Calculated properties

r²SCAN+rVV10 gives Bi2InCa2 in P63/mmc, no. 194 a N(E_F) of 0.44 per eV per atom.